First-principles data

compound	space group	case	lab value	method	remark	result
Mo2Zn	P-3m1	(10-10) surface, 15.3 Å film	-	DFT (r2SCAN)	-	mean NN distance 2.560 Å; slab thickness d between the centres of the outermost atoms 13.61 Å; minimum atomic pair distance r_min 2.408 Å
HfTiGe4	C2/m	-	-	SOGGA	doubtful: it includes the strain energy of another functional's geometry	E_form -0.43 eV per atom
AgBaPdZn2	F222	-	-	hybrid DFT (HSE06)	-	calculated VBM–CBM gap 0.00 eV
ordered Hg0.5Zn0.5Se	Cm	-	-	DFT (PBEsol)	-	average volume per atom 25.4 Å³ per atom
Au4HfSc	P4/mmm	(110) surface, 5.0 Å film	-	DFT (PBEsol)	-	surface formation energy 1.32 J m⁻²
Na2Li2CaBi2	R-3m	(11-20) surface, 4.9 Å film	-	DFT (r2SCAN)	-	ionization potential 3.28 eV
Sr3TaGa2O9	P-3m1	neutral Sr vacancy (site 1 of 2), 30-atom cell, from the pure elements	-	hybrid DFT (HSE06)	doubtful: it includes the strain energy of another functional's geometry	E_f 10.67 eV
AuCuNi2	P4mm	-	-	DFT (r2SCAN)	doubtful: it includes the strain energy of another functional's geometry	E_form 0.08 eV per atom
CuInSn	P4/nmm	(100) surface, 4.5 Å film	-	DFT-LDA	-	vacuum work function 4.39 eV
BaGaLiP2	C2/m	-	-	hybrid DFT (HSE06)	-	calculated min. direct gap 1.409 eV
Zr2InN	P63/mmc	W substituting for Zr, 25% W	-	hybrid DFT (HSE06)	-	density of states within about 0.4 eV of the Fermi energy 0.372 states/eV per atom
Mg2O4Si	Cmc21	-	Mg2O4Si (forsterite, Pnma): band gap = 8.7 eV (300 K, normal-incidence specular reflectance)	PBE0	-	calculated largest energy gap near the Fermi level 7.515 eV; calculated E_LUMO − E_HOMO 7.515 eV
Ge2Mn2Yb	I4/mmm	(100) surface, 3.9 Å film	-	PBEsol+SOC	4f moments left out	density of states within about 0.2 eV of the Fermi energy 0.706 states/eV per atom; maximum site-projected spin moment 2.924 μ_B; maximum absolute local orbital moment 0.002 μ_B
ScTlIn2Cl6	R3	Zn substituting for Tl, 1 in 4	-	DFT (PBEsol)	-	cell length a 7.406 Å; c-axis length 19.15 Å; ⟨d⟩ from the doped site to its 6 NNs 2.877 Å; ΔV_atom/V_atom -0.859 %
Cr7V	Cmmm	-	-	hybrid DFT (HSE06)	-	average volume per atom 11.3 Å³ per atom
BInSb2	P3m1	-	-	MACE-MPA-0 (machine-learned potential)	-	E_form 0.37 eV per atom
YMn3Al4O12	Im-3	-	-	PBEsol+SOC	not the ground state	maximum site-projected spin moment 3.656 μ_B; maximum absolute local orbital moment 0.023 μ_B
TiCo8	I4/mmm	neutral Ti-on-Co antisite (next to 10 Co and 2 Ti), 27-atom cell, Ti-rich	-	MACE-MPA-0 (machine-learned potential)	-	E_f -0.58 eV
O6ScY3	Cmc21	neutral Y_Sc, 40-atom cell, from the pure elements	-	TM	doubtful: it includes the strain energy of another functional's geometry	E_f 0.31 eV
CNNbTa	P3m1	B_C, 1 in 9	-	DFT (PBEsol)	-	substitutional energy 1.40 eV
Al2Ni3Pt4	C2/m	Co_Pt (next to 4 Al, 4 Ni and 4 Pt), 1 in 16	-	DFT (r2SCAN)	doubtful: the cells may be in different spin or electronic states, so their differences needn't come from the stated change	density of states within about 0.4 eV of the Fermi energy 0.710 states/eV per atom
Al4Ga3P6Sb	R3m	neutral Sb_P (site 4 of 6), 42-atom cell, from the pure elements	-	optPBE-vdW	doubtful: it includes the strain energy of another functional's geometry	E_f 1.14 eV
At4Au2Zn	P-42m	Cu_Zn, 1 in 4	-	r2SCAN+D3(BJ)-ATM	-	calculated largest energy gap near the Fermi level 0.464 eV; calculated E_LUMO − E_HOMO 0.000 eV
Sn2Ta	I4/mcm	(101) surface, 6.5 Å film	-	r2SCAN+SOC	doubtful: the cells may differ in a second way, such as a distortion that only some of them made, so their differences needn't come from the stated change	vacuum work function 4.25 eV